Simulation summary

## Fm-3m TbTe(100) on P63mc CdSe(10-10)
r2SCAN+rVV10 results
remark: this method failed a lab check: work of separation
interface separation energy: 0.58 J m⁻²